crystal; space group; system; method; remark; result; observed
α-Ge3N4; -; neutral Vac_Ge center (site 1 of 2), 28-atom simulation cell; r2SCAN meta-GGA; doubtful; largest local magnetic moment (spin contribution) 0.791 μ_B; -
ZnCdTe2; I-42d; neutral Cd vacancy, 32-atom cell; DFT (PBEsol); -; "mean outward displacement of first-shell atoms from the defect site -0.234 Å; max. displacement of host atoms 0.242 Å"; -
ordered Hf0.25Ti0.75O2; Pm, monoclinic; neutral H_i center, 24-atom simulation cell, with respect to the elemental phases; DFT (PBE); doubtful: it includes the strain energy of another functional's geometry; energy of formation 1.0 eV; -
LaNiBN; P4/nmm; (100) surface, 3.7 Å film; DFT-LDA; -; surface energy 1.8 J m-2; -
hexagonal GeSb2Te4; R-3m; -; DFT (PBE); -; "lattice parameter a 4.322 Å; unit cell dimension c 39.40 Å; mass density 6.461 g/cc; mean nearest-neighbor separation 3.021 Å; shortest interatomic distance 2.987 Å"; a = 4.25, c = 41 Å (trigonal), density = 6.467 g/cm³ (stable, layered, calculated from lattice parameters)
CoNiB; Ima2, orthorhombic; -; MACE-MPA-0 (machine-learned potential); without LO-TO splitting; highest phonon wavenumber at q = 0 (without LO–TO splitting) 487 1/cm; -
NaH3SeO5; Cc, monoclinic; -; r2SCAN meta-GGA; -; volume 12 A^3/atom; -
HfZr3CN3; Pmmm; -; r2SCAN meta-GGA; -; "lattice parameter a 3.258 Å; lattice parameter b 4.593 Å; unit cell dimension c 6.527 Å"; -
ordered HfS0.5Se1.5; C2/m, monoclinic; free-standing 2D crystal, thickness 1 layer; PBE+D3(BJ); -; "mean nearest-neighbor separation 2.618 Å; vertical height h between the lowest and highest atoms 3.272 Å; lattice parameter a 3.712 Å; lattice parameter b 12.81 Å"; -
zinc-blende TaC; -; (110) slab, thickness t = 6.7 Å; DFT-LDA; -; conduction band minimum below the vacuum level 4.4 eV; -
NbWSi4; Cmmm, orthorhombic; (100) slab, thickness t = 6.8 Å; DFT (PBEsol); -; average DOS within approximately ±0.2 eV of the Fermi level 0.795 states/eV per atom; -
C; Fd-3m, cubic; (111) slab, H-terminated 16.4 Å slab; HSE06 hybrid DFT; -; calculated energy gap 3.2 eV; bulk C (diamond, Fd-3m): band gap = 5.45 eV (298 K)
CrVO3; R3c; -; r2SCAN meta-GGA; -; "average DOS within approximately ±0.4 eV of the Fermi level 0.258 states/eV per atom; spin polarisation of the electronic states near the Fermi level -100 %; largest local magnetic moment (spin contribution) 2.312 μ_B"; -
In2AlPSb2; Cm, monoclinic; (010) slab, thickness t = 6.6 Å; DFT-LDA; -; conduction band minimum below the vacuum level 4.9 eV; -
Co2Sb; P4/nmm; (100) surface, 3.7 Å film; DFT (PBEsol); -; surface energy 1.4 J m-2; -
α-Fe; -; (111) slab, thickness t = 7.2 Å; DFT (PBEsol); -; "average DOS within approximately ±0.2 eV of the Fermi level 1.276 states/eV per atom; spin polarisation of the electronic states near the Fermi level 8.47 %; largest local magnetic moment (spin contribution) 2.742 μ_B"; -